Simulation summary

DySH (P-6m2) by HSE => net spin moment 1.7 μB/atom